First-principles data

Crystal  Case  Theory  Remark  Result
Hf-O bond breaking by F⁻(aq) in HfO$_{2}$ modeled as a Hf(OH)$_{3}$-OHf(OH)$_{3}$ cluster  no further explicit waters, etchant at 1 mol/L, a path on which the metal first binds the new group  LC-ωPBE-D3(BJ)/SMD//B3LYP-D4  this method missed its lab check; includes the metal's uptake of water; the metal may hold too few waters; with so few waters the separated reactants lie too high, so the etchant seems too reactive; forms with a further bridge, which can be much lower, were left out  Gibbs energy of the reactant complex relative to the separated reactants (25 °C) -37.8 kJ/mol; Gibbs energy of the first transition state relative to the separated reactants (Hf-F forms, 25 °C) -21.7 kJ/mol; Gibbs energy of the first intermediate relative to the separated reactants (with the bond whole and a new group other than water on the metal, 25 °C) -100.6 kJ/mol; Gibbs energy of the second transition state relative to the separated reactants (H transfer, 25 °C) 9.1 kJ/mol; Gibbs energy of the second intermediate relative to the separated reactants (with the bond whole and a new group other than water on the metal, 25 °C) -47.6 kJ/mol; Gibbs energy of the third transition state relative to the separated reactants (Hf-O breaks, 25 °C) 7.4 kJ/mol
tetragonal (P42/nmc) phase of Hf$_{0.5}$Zr$_{0.5}$O$_{2}$ doped with Pb on 9.38% of cation sites, with 4.69% of the O sites vacant for charge compensation  stress-free, one quasi-random Zr15Hf14Pb3O61 cell  HSE06 on r2SCAN+rVV10 geometries  not checked against measurements; the tetragonal cell is distorted, and is tetragonal only on average  highest filled level relative to the polar Pca21 phase's (aligned at the anions) 0.27 eV; lowest empty level relative to the polar Pca21 phase's (aligned at the anions) 0.57 eV
clean NiSi(010) slab (Miller indices referred to the Pnma cell with b shortest)  surface Si atom (bonded to H, 4 Ni and Si; 0.2 Å above the adsorbate-free surface's top heavy atom) beside reacted EtSH (split into C2H5S (on Si) and H (on Si)), coverage 0.89 per nm²  PBEsol ΔSCF on r2SCAN+rVV10 geometries  its lab check passed, but had no case like this; the thin slab distorts; the surface is metastable, as it has a lower form; other products may be lower  core-level Si 2p3/2 binding energy (from the Fermi level, calibrated to one measured line) 99.34 eV; core-level Si 2p3/2 binding-energy shift (relative to the substrate's own line) -0.43 eV
outward boron transport at the (111)-oriented rhodium surface  1.8 B atoms/nm², from its most stable site 2.15 to 4.3 Å deep to that up to 2.15 Å deep  r2SCAN+rVV10 on rescaled rev-vdW-DF2 geometries  not checked against measurements; the slab may have a lower magnetic state  overall barrier (without zero-point energy) 2.67 eV
dissociation of rearranged CClBrI$_{2}$⁺ into CBrI$_{2}$ and Cl⁺ in the gas phase  -  ωB97M-V//ωB97X-D3(BJ)  not checked against measurements  dissociation energy at 0 K 6.68 eV
a-InGaZnO (In:Ga:Zn = 1:3:6)  O atom (of a hydroxyl; neighbours Ga at 2.06 Å (which has 5 O), Zn at 2.07 Å (4 O), In at 2.36 Å (5 O); H at 0.976 Å; 0.98 Å from the defect) at an O vacancy holding two H (charge +2; as one H on metal and a hydroxyl; the missing O was bonded to 1 In, 1 Ga and 1 Zn; nearest metals Ga at 2.1 Å, Zn at 2.5 Å, In at 2.7 Å, Zn at 3.3 Å and Ga at 3.5 Å)  HSE06 on r2SCAN geometries  such values missed their lab check; a learned potential made the glass  quadrupole coupling C_Q of ¹⁷O -5.59 MHz; field-gradient asymmetry η 0.55
tungsten (110) surface with adsorbed C$_{6}$H$_{6}$  1.78 nm² cell  rev-vdW-DF2  not checked against measurements; at best metastable in rev-vdW-DF2; a forced packing, past saturation  mean adsorption energy per adsorbate (negative if bound) (3.4 per nm²) -1.53 eV
SiCl$_{4}$ on mixed Cl/NH-terminated β-Si$_{3}$N$_{4}$(0001), 6.0 Cl and 6.0 NH per nm²  coverage 0.67 per nm², intact  r2SCAN+rVV10  not checked against measurements  adsorption energy (negative if bound) -0.31 eV
rock-salt indium(II) telluride  r2SCAN structure  HSE06  without dispersion, so weakly bound layers or chains may lie too far apart  ballistic conductance per area (across the (001) plane) 0.556 ×10¹⁵ S/m²; ballistic conductance per area (across the (110) plane) 0.625 ×10¹⁵ S/m²; ballistic conductance per area (across the (111) plane) 0.645 ×10¹⁵ S/m²
dicobalt hexacarbonyl tert-butylacetylene adsorbed on a free monolayer of WSe2  coverage 0.66 per nm², intact  HSE06-D3//r2SCAN+rVV10  not checked against measurements  adsorption energy (negative if bound) -1.23 eV
isolated neutral Mn–Ta atom pair  lowest electronic state found, head-on collision, by centre-of-mass energy  scalar-relativistic LDA  not checked against measurements  distance of closest approach (at 300 eV) 0.831 Å; distance of closest approach (at 1000 eV) 0.629 Å; distance of closest approach (at 3000 eV) 0.4558 Å
amorphous HfSiO4  reaction Si-O + H2 → Si-H + H-O of one molecule with one Si-O bond, at one 1.6 Å bond picked for a low product, with the attacked Si bonded to 4 O, and the leaving O to 2 Si at an angle of 130° to the bond  r2SCAN on r2SCAN+rVV10 geometries  the same calculation in r2SCAN+rVV10 missed its lab check on reaction energies; a learned potential made the glass; the search is unsure in glasses with a metal; the attacked bond doesn't fully break  reaction energy (from the free gas and the empty glass, negative if favourable) 0.31 eV